cubic RuSi (No. 221), tantalum hopping between interstitial positions / RPBE on r²SCAN geometries (remark: not checked against measurements) / true interstitial energy above the ground-state configuration on a host lattice site 1.89 eV